Computed values

Calculations on Cl migration by the interstitial mechanism in MoSi2 (space group I4/mmm) (on the way Cl takes a site of Si and pushes that atom out, at the highest saddle for diffusion within the (001) plane, Cl next to 3 Si and 3 Mo, host Si displaced off the lattice sites) with DFT-r2SCAN yield a Bader charge on Cl of -0.90 e and a Cl Bader volume of 14.6 Å^3.
Calculations on a Cl atom (bonded to Al of the surface) of reacted SiHCl3 (split into Cl2HSi (on Al) and Cl (on Al)) on Al(111) (clean surface) (coverage 0.91 per nm²) with r2SCAN on r2SCAN+rVV10 geometries (remark: other products may be lower) yield a ground-state partial charge on Cl from Bader analysis of -0.82 e, a net Bader charge of the core-ionized chlorine atom, core-hole charge included of -0.10 e and a Bader electrons gained by the adsorbate upon core-hole creation (overestimates the charge transfer) of 0.37.
With DFT-r2SCAN, we obtain for Cl trapped at a vacancy in W (space group Pm-3n) (the lowest of the inequivalent W sites, Cl next to 8 W) a Bader charge on Cl of -0.83 e and a Cl Bader volume of 14.5 Å^3.
With r2SCAN on r2SCAN+rVV10 geometries, we obtain for a surface Cl atom (bonded to Al of the adsorbate; 2.2 Å above the adsorbate-free surface's top heavy atom) beside reacted AlEt3 (split into C4H10AlCl (with Cl from the slab, with no bond to the surface) and C2H5 (on Si)) on Si₀.₅Ge₀.₅(100)(2×1) surface with one chlorine atom bonded to each end of every dimer (coverage 0.82 per nm²) (remark: one random arrangement of the alloy; other products may be lower) a ground-state partial charge on Cl from Bader analysis of -0.82 e and a net Bader charge of the core-ionized chlorine atom, core-hole charge included of 0.00 e.